{"formula": "CoRh3Ga4", "sg": "P4/mmm, #123", "xc": "r²SCAN", "atomic volume [Å³/atom]": 13.1}